dried non-crystalline SiO₂ with strained, surface-exposed Si and free OH at an areal density of 1.4 nm⁻², N atom (bonded to 2 C and Zr) of intact adsorbed ZrCp(NMe2)3, areal coverage of 0.69 per square nanometer by r2SCAN on r2SCAN+rVV10 geometries (remark: one small patch, and a learned potential made the glass; the surface is metastable, as it has a lower form; partly dissociated, with a bond stretched by over 18%; at best metastable, as a reacted form is lower) -> Bader charge of N (ground state) -1.26 e, Bader charge of N (with the core hole, counting its charge) -1.21 e, adsorbate's gain of Bader electrons with the core hole (which overstates the charge transfer) 0.15
bare monoclinic ZrO2(-111), N atom (bonded to 3 Si, and to Zr of the surface) of intact adsorbed trisilylamine, coverage 0.75 per nm² by r2SCAN on r2SCAN+rVV10 geometries (remark: at best metastable, as a reacted form is lower) -> Bader charge of N (ground state) -2.24 e, Bader charge of N (with the core hole, counting its charge) -1.72 e, adsorbate's gain of Bader electrons with the core hole (which overstates the charge transfer) 0.22
bare rutile-phase SnO₂ (110) substrate, N atom (in C2H6N; bonded to 2 C, and to Sn of the surface) of reacted HfCp(NMe2)3 (split into C9H17HfN2 (on O) and C2H6N (on Sn)), areal coverage of 0.78 per square nanometer by r2SCAN on r2SCAN+rVV10 geometries (remark: other products may be lower) -> Bader charge of N (ground state) -1.21 e, Bader charge of N (with the core hole, counting its charge) -1.18 e, adsorbate's gain of Bader electrons with the core hole (which overstates the charge transfer) 0.31
pristine Ir(111), N atom (in C8H20N2Si; bonded to 2 C and Si) of reacted SiH2(NEt2)2 (split into C8H20N2Si (on Ir) and 2 × H (on Ir)), areal coverage of 0.63 per square nanometer by r2SCAN on r2SCAN+rVV10 geometries (remark: other products may be lower) -> Bader charge of N (ground state) -1.54 e, Bader charge of N (with the core hole, counting its charge) -1.34 e, adsorbate's gain of Bader electrons with the core hole (which overstates the charge transfer) 0.67
TiN(001)–amorphous SiO₂–TiN(001) junction with O added at an areal density of 1.7 nm⁻², N atom (bonded to 6 Ti at 2.02 to 2.15 Å; 3.0 Å from the defect's centre; 4.2 Å into the electrode from the electrode's other outer plane) at O on N's site (4.2 Å into the electrode from the electrode's outer plane) in a stack by r2SCAN (remark: one small model of the interface) -> Bader charge of N (ground state) -1.83 e
F-terminated Si(100)-(2×1) (one F per dimer atom), N atom (bonded to 2 C and Hf, and to Si of the surface) of intact adsorbed HfCp(NMe2)3, areal coverage of 0.85 per square nanometer by r2SCAN on r2SCAN+rVV10 geometries (remark: partly dissociated, with a bond stretched by over 18%; at best metastable, as a reacted form is lower) -> Bader charge of N (ground state) -1.46 e, Bader charge of N (with the core hole, counting its charge) -1.30 e, adsorbate's gain of Bader electrons with the core hole (which overstates the charge transfer) 0.22
fluorinated monoclinic HfO2(001), with 7.6 bridging F per nm², N atom (bonded to 2 C and Si) of intact adsorbed SiMe2(NMe2)2, coverage 0.95 per nm² by r2SCAN on r2SCAN+rVV10 geometries (remark: one of several forms of this termination; the surface is metastable, as it has a lower form) -> Bader charge of N (ground state) -1.55 e, Bader charge of N (with the core hole, counting its charge) -1.33 e, adsorbate's gain of Bader electrons with the core hole (which overstates the charge transfer) 0.10
BN in F-43m, C on B's site next to Si on B's site, charge 0 by r2SCAN -> Bader charge of N (one atom 1.3 Å from the defect's centre) -1.88 e, Bader charge of N (mean over 2 atoms 2.0 Å from the defect's centre, the lower in value of 2 sorts there) -2.26 e, Bader charge of N (mean over 2 atoms 2.0 Å from the defect's centre, the higher in value of 2 sorts there) -1.84 e, Bader charge of B (mean over 2 atoms 2.1 Å from the defect's centre) 2.21 e, Bader charge of N (one atom 2.5 Å from the defect's centre) -2.19 e, Bader charge of N (one atom 2.6 Å from the defect's centre) -2.24 e
hydroxylated h-La₂O₃(0001) with 10.0 OH nm⁻², N atom (in C12H29N3Ta; bonded to 2 C and Ta; one of 2 alike) of the adsorbed product of the step O-H* + Ta(NtBu)(NEt2)3 → O-Ta(NtBu)(NEt2)2* + HNEt2, areal coverage of 0.83 per square nanometer by r2SCAN on r2SCAN+rVV10 geometries (remark: one of several forms of this termination; the surface is metastable, as it has a lower form; the product may have lower forms) -> Bader charge of N (ground state) -1.25 e, range of the initial-state N 1s shifts over the like atoms (highest less lowest) 0.05 eV
bare Al(111), N atom (bonded to 2 C and Si, and to Al of the surface) of intact adsorbed SiH3(NMe2), coverage 0.91 per nm² by r2SCAN on r2SCAN+rVV10 geometries -> Bader charge of N (ground state) -1.60 e, Bader charge of N (with the core hole, counting its charge) -1.38 e, adsorbate's gain of Bader electrons with the core hole (which overstates the charge transfer) 0.41
wurtzite aluminium nitride in P6₃mc, no. 186, substitutional Pd impurity at the Al site, defect charge of -3 by r2SCAN -> Bader charge of N (one atom 3.3 Å from the defect's centre) -2.41 e
hydroxylated wurtzite ZnO(0001), with 5.6 bridging OH per nm², N atom (bonded to 2 C and Hf; one of 2 alike) of intact adsorbed HfCp(NMe2)3, coverage 0.92 per nm² by r2SCAN on r2SCAN+rVV10 geometries (remark: the slab has an unscreened polarization field; partly dissociated, with a bond stretched by over 18%; a bond of the surface opens) -> Bader charge of N (ground state) -1.28 e, Bader charge of N (with the core hole, counting its charge) -1.20 e, adsorbate's gain of Bader electrons with the core hole (which overstates the charge transfer) 0.18
bare rutile-phase TiO₂ (110) substrate, N atom (in C6H14N; bonded to 2 C, and to Ti of the surface) of the adsorbed product of the step SiH3(NiPr2) → SiH3* + NiPr2*, areal coverage of 0.87 per square nanometer by r2SCAN on r2SCAN+rVV10 geometries (remark: the product may have lower forms) -> Bader charge of N (ground state) -1.15 e, Bader charge of N (with the core hole, counting its charge) -1.14 e, adsorbate's gain of Bader electrons with the core hole (which overstates the charge transfer) 0.45
clean, distorted cubic TaN(100) surface, surface N atom (bonded to 4 Ta, and to Ga of the adsorbate; 0.2 Å above the adsorbate-free surface's top heavy atom) beside intact adsorbed GaEt3, areal coverage of 0.65 per square nanometer by r2SCAN on r2SCAN+rVV10 geometries (remark: the thin slab distorts; the surface is metastable, as it has a lower form) -> Bader charge of N (ground state) -1.64 e, Bader charge of N (with the core hole, counting its charge) -1.40 e
beta-trisilicon tetranitride, Ti–Ge complex (Ti_Si–Ge_Si), charge 0, atom: N with 1 Si at 1.71 Å, 1 Ge at 1.82 Å and 1 Ti at 1.87 Å, 1.8 Å from the defect by r2SCAN -> Bader charge of N (ground state) -1.83 e, change in the Bader charge of N (from the perfect crystal) 0.50 e